[r2SCAN+SOC] Nb2Si (101) (space group No. 140), film thickness 9.8 Å: DOS within ~0.2 eV of E_F = 0.782 states/eV per atom
[DFT (r2SCAN)] TiVInC (space group P63mc) (remark: doubtful: a missing or small moment may come from starting with too little spin, or none): DOS within ~0.4 eV of E_F = 0.555 states/eV per atom